D03 Fe3Ga [Fm-3m], Hg substituting for Ga, 1 in 8 | TASK | density of states within about 0.4 eV of the Fermi level: 0.657 states/eV per atom | spin polarisation near the Fermi level: -61.25 % | net spin moment of the cell: 66.94 μB | largest spin moment on one atom: 2.932 μB
fluorite-type PtAl2 [Fm-3m], Sb substituting for Pt, 1 in 16 | r2SCAN+SOC | density of states within about 0.4 eV of the Fermi level: 0.350 states/eV per atom
Li$_{10}$ZnAgCu$_{2}$ [C2, no. 5] | r2SCAN+D3(BJ) | density of states within about 0.4 eV of the Fermi level: 0.328 states/eV per atom | energy of mixing from Li5AgCu and Li5ZnCu in the Imm2 structure: -4.873 meV/atom
Fe$_{6}$Ge$_{2}$P [P$\bar{6}$2m, no. 189], neutral Fe vacancy (13-fold site), 27-atom cell | DFT-PBEsol | density of states within about 0.4 eV of the Fermi level: 0.761 states/eV per atom | spin polarisation near the Fermi level: -65.41 % | net spin moment of the cell: 31.74 μB | largest spin moment on one atom: 2.397 μB
SrMgAlSn$_{2}$ [I$\bar{4}$m2, no. 119], neutral N interstitial, 45-atom cell | r2SCAN+D3(BJ)+SOC | density of states within about 0.4 eV of the Fermi level: 0.322 states/eV per atom
In$_{2}$BNP$_{2}$ [P3m1, no. 156] | DFT-PBEsol | density of states within about 0.4 eV of the Fermi level: 0.106 states/eV per atom
BaSr$_{15}$ [P4/mmm, no. 123], neutral Ba self-interstitial, 32-atom cell | DFT-PBEsol | density of states within about 0.4 eV of the Fermi level: 1.337 states/eV per atom
RhCo [P3m1, no. 156], Ni atom occupying a Co lattice site (site 6 of 7), 14.3% Ni | DFT-r2SCAN | density of states within about 0.4 eV of the Fermi level: 1.021 states/eV per atom | spin polarisation near the Fermi level: -26.76 % | net spin moment of the cell: 15.39 μB | largest spin moment on one atom: 2.164 μB
Co$_{2}$AlSi$_{2}$ [P$\bar{3}$m1, no. 164], As atom occupying a Si lattice site, 1 in 18 | DFT-PBEsol | density of states within about 0.4 eV of the Fermi level: 0.315 states/eV per atom
NbWMn4 [F-43m], neutral Nb-on-W antisite, 24-atom cell | DFT-PBEsol | density of states within about 0.4 eV of the Fermi level: 1.413 states/eV per atom | spin polarisation near the Fermi level: 0.18 % | net spin moment of the cell: 1.435 μB | largest spin moment on one atom: 0.108 μB
Ag$_{3}$GaTe$_{4}$ [I$\bar{4}$2m, no. 121], neutral B interstitial, 32-atom cell | DFT (LDA) | density of states within about 0.4 eV of the Fermi level: 0.478 states/eV per atom
SrRuGe3 [I4mm], Cu substituting for Ru, 1 in 5 | r2SCAN+SOC | density of states within about 0.4 eV of the Fermi level: 0.433 states/eV per atom
TaW$_{3}$Se$_{7}$Te [P3m1, no. 156], Bi atom occupying a Te lattice site, 1 in 4 | rVV10 | density of states within about 0.4 eV of the Fermi level: 0.203 states/eV per atom
CaCo2BP [I4mm] | r2SCAN+rVV10 | density of states within about 0.4 eV of the Fermi level: 0.383 states/eV per atom
ditungsten carbide [P$\bar{3}$1m, no. 162], Au atom occupying a W lattice site, 1 in 18 | DFT-HSE06 | density of states within about 0.4 eV of the Fermi level: 0.361 states/eV per atom
Lu5Ir2 [C2/c] | DFT-HSE06 | density of states within about 0.4 eV of the Fermi level: 0.650 states/eV per atom
Pt$_{2}$NiCu$_{5}$ [Pbam, no. 55], neutral Pt on the Ni site, 32-atom cell | DFT-r2SCAN | density of states within about 0.4 eV of the Fermi level: 0.642 states/eV per atom
Ni6AuAg3In2 [P3m1], neutral Au interstitial, 36-atom cell | MGGAC | density of states within about 0.4 eV of the Fermi level: 0.866 states/eV per atom
Zr3TaSe8, sheet | DFT-r2SCAN | density of states within about 0.4 eV of the Fermi level: 0.337 states/eV per atom
SrIr2GaSn [Cmme] | HSE12 | density of states within about 0.4 eV of the Fermi level: 0.306 states/eV per atom
PtAu4Ag [Cmmm], neutral Au-on-Ag antisite, 36-atom cell | DFT-PBEsol | density of states within about 0.4 eV of the Fermi level: 0.311 states/eV per atom
TiRh5As [P4/mmm] | DFT-PBEsol | density of states within about 0.4 eV of the Fermi level: 0.810 states/eV per atom
Sr$_{3}$HfNb$_{2}$O$_{9}$ [P4/mmm, no. 123], neutral Sr vacancy (site 1 of 2), 30-atom cell | AM05 | density of states within about 0.4 eV of the Fermi level: 0.178 states/eV per atom
Yb$_{3}$Pt$_{4}$ [R$\bar{3}$, no. 148] | DFT-HSE06 | density of states within about 0.4 eV of the Fermi level: 1.425 states/eV per atom